Calculated properties

Crystal; Case; Functional; Remark; Result
α-cristobalite SiO2(101) with 4.9 single silanols per nm²; "etch step (*O)2(*S)SiF + HF(g) + HF(g) → (*O)2SiF2 + *SH + HF(g) (HF breaking the Si-S back bond, with a second HF as the proton's relay; S in place of one of the site's O neighbours), 1.63 nm² cell"; r2SCAN+rVV10; charges from the smooth valence density; "Bader charge of the reacting Si atom at the transition state 3.16 e; Bader charge of the reacting S atom at the transition state -1.15 e"
amorphous Si3N4 with surface densities of 4.3 NH2 and 4.3 NH per nm²; "reaction iPrOH → OiPr* + H* (by O-H scission, opening one of the surface's Si-N bonds; iPrOH = isopropanol), 1.16 nm² cell"; r2SCAN+rVV10; "one patch of a glass that a learned potential made; the slab has a lower form"; "Bader charge of the reacting Si atom at the transition state 3.15 e; Bader charge of the reacting N atom at the transition state -1.73 e; Bader charge of the reacting O atom at the transition state -1.24 e; Bader charge of the reacting H atom at the transition state 0.49 e"